Computed values

We ran r2SCAN on an O atom (neighbours In at 2.10 Å (which has 4 O), In at 2.15 Å (5 O), In at 2.18 Å (5 O), Zn at 2.38 Å (5 O); 2.52 Å from the defect) at interstitial H (charge 0; as H on metal; nearest metals Zn at 1.8 Å, In at 2.1 Å, In at 2.7 Å, Ga at 3.2 Å and In at 3.5 Å) in amorphous InGaZnO4 generated with a cooling rate of 270 K/ps (remark: a learned potential made the glass; the structure isn't a minimum in HSE06; this form is never the stable one in HSE06) and found that its isotropic component of the ¹⁷O hyperfine tensor is -21.6 MHz, its principal value of A(¹⁷O) with the smallest magnitude is 0.3 MHz, its intermediate-magnitude principal value of the ¹⁷O hyperfine tensor is 0.8 MHz and its ¹⁷O hyperfine principal value (largest in magnitude) is -65.8 MHz.